Compound; Symmetry; System; Functional; Remark; Result; lab value
Mn2FeO6; Cmce; -; PBE+D3(BJ); not the ground state; V/N 11 Å³ per atom; -
GeSi5N8; R-3m; C substituting for N (next to 4 Si), 1 in 16; PBEsol; doubtful; "total spin moment m_s of the cell 0.371 μ_B; largest local spin magnetic moment μ_spin 0.118 μ_B"; -
Ca2SnO4; Pbam; -; r²SCAN+rVV10; -; theoretical band gap 3.5 eV; band gap = 5.05 eV
ZnSiO3; C2/m; O-site Cl (next to 2 Si and 1 Zn), 1-in-18 replacement; SevenNet-0 (machine-learned potential); -; substitution energy E_sub 3.1 eV; -
hexagonal Gd2O3; -; (0001) surface plane, 5.8 Å thick film; r2SCAN; doubtful: it includes the strain energy of another functional's geometry; specific surface energy 0.8 J m⁻²; -
H-phase Ti2AlN; -; Al-site Ge, 1-in-8 replacement; r2SCAN; -; substitution energy E_sub -0.1 eV; -
Cd4Hg2S3Se3; P1; neutral Cd vacancy (site 4 of 4), supercell of 24 atoms; r2SCAN; -; "theoretical largest energy gap near the Fermi level 0.792 eV; theoretical highest occupied to lowest unoccupied eigenvalue gap 0.000 eV"; -
CdZnTe2; I-42d; (110) surface plane, 11.1 Å thick film; HSE06@PBE; -; ionization potential 5.6 eV; -